Cp adsorbed on Si-terminated TaSi2(10-12) precovered with 15.7 Si per nm², 1.53 nm² cell; rev-vdW-DF2 (remark: the layer has a lower arrangement that the search missed; the layer is metastable); d_min(C–Si), adsorbate C to surface Si 1.95 Å; longest C-C bond length in the adsorbate 1.58 Å
Co(acac)3 adsorbed on Si-terminated CoSi2(111) precovered with 6.1 H per nm², 1.49 nm² cell, acac: acetylacetonate; rev-vdW-DF2; d_min(C–Si), adsorbate C to surface Si 2.00 Å; d_min(C–Co), adsorbate C to surface Co 2.09 Å; d_min(O–Si), adsorbate O to surface Si 1.76 Å; longest C-C bond length in the adsorbate 1.53 Å; longest cobalt-oxygen bond length in the adsorbate 1.99 Å; longest carbon-oxygen bond length in the adsorbate 1.48 Å